First-principles data

Na2TlPSe4 [P-421c] / r²SCAN+rVV10 / average Na Bader charge 0.86 e / average Tl Bader charge 0.53 e / average P Bader charge 0.53 e / average Se Bader charge -0.69 e